* MoTa2VC2 in Pm: DFT (PBEsol) formation enthalpy -0.50 eV/atom
* SnSi2P3 in P1: rVV10 (remark: doubtful: it relaxed to a cell whose proportions differ from the given one's by over 8%) formation enthalpy -0.06 eV/atom
* Au2In2Sb in P-3m1: DFT (LDA) formation enthalpy -0.12 eV/atom
* Ti2GeAsTe2 in P-4m2: rVV10 formation enthalpy -0.51 eV/atom
* Mg2GeZn2O5 in R3m: DFT (PBEsol) formation enthalpy -1.74 eV/atom
* Sn3C in P-3m1: DFT (r2SCAN) formation enthalpy 0.58 eV/atom
* Sc2YAl2N5 in R-3m: DFT (LDA) (remark: doubtful: it includes the strain energy of another functional's geometry) formation enthalpy -1.85 eV/atom
* MnCr2Se4 in P-1: DFT (LDA) (remark: doubtful: it includes the strain energy of another functional's geometry) formation enthalpy -0.46 eV/atom